DFT results

Compound  Space group  Method  Result
wurtzite LaN  P6_3mc  r²SCAN  calculated Eg 1.45 eV
hafnium iridium silicide Hf2IrSi2  Immm  r²SCAN  g(EF) 0.52 per eV per atom
IrNaH2Cl8  C2/m  r2SCAN+rVV10  CBM effective mass 17.00 m₀
Sr6ON2F3  C2/m  r²SCAN  elastic tensor component C46 -12.3 GPa
intermetallic Sr2Pd3PtGa4  P-4m2  r²SCAN  modulus of rigidity 16.7 GPa; E-modulus 47.3 GPa; Poisson's ratio ν 0.41; density 8.08 g cm⁻³; incompressibility K 89.9 GPa; A^U 6.0
MgVTeO6  P-31c  r²SCAN  ratio of bulk modulus to shear modulus 1.86; longitudinal wave speed cL 6.64 km s⁻¹; vt 3.72 km s⁻¹; mean sound velocity vm 4.14 km s⁻¹; Debye temp. 554 K; minimum lattice contribution to the thermal conductivity 1.6 W m-1 K-1
hafnium carbide Hf2C  R-3m  r²SCAN  5d-projected electron count per Hf site in the occupied bands 2.9; EF-referenced center of mass of the occupied Hf 5d partial DOS -2.57 eV; 2p-projected electron count per C site in the occupied bands 3.3; EF-referenced center of mass of the occupied C 2p partial DOS -3.76 eV
intermetallic Sr2AgAu  Pmc2_1  r²SCAN  elastic tensor component C11 60.2 GPa; elastic tensor component C12 29.9 GPa; elastic tensor component C13 30.7 GPa; elastic tensor component C22 54.8 GPa; elastic tensor component C23 23.5 GPa; elastic tensor component C33 51.4 GPa
Nb2OsPtSn2  I-42d  r²SCAN  5s-projected electron count per Sn site in the occupied bands 1.3; VBM-referenced center of mass of the occupied Sn 5s partial DOS -7.88 eV; 5p-projected electron count per Sn site in the occupied bands 2.9; VBM-referenced center of mass of the occupied Sn 5p partial DOS -2.98 eV
La4GeAsS2  P2/m  r2SCAN+rVV10  average QTAIM charge of La 1.63 e; average QTAIM charge of Ge -1.84 e; average QTAIM charge of As -1.74 e; average QTAIM charge of S -1.46 e
palladium ruthenium telluride Pd2RuTe6  Pnnm  r2SCAN+rVV10  Pd 4d PDOS at EF (states/eV/Pd atom) 0.24; Ru 4d PDOS at EF (states/eV/Ru atom) 0.56; Te 5s PDOS at EF (states/eV/Te atom) 0.028; Te 5p PDOS at EF (states/eV/Te atom) 0.32
intermetallic Sr4RhAg3  Pmm2  r²SCAN  shortest Rh–Ag bond length 2.79 Å; shortest Ag–Ag bond length 2.81 Å; shortest Sr–Rh bond length 3.12 Å; shortest Sr–Ag bond length 3.20 Å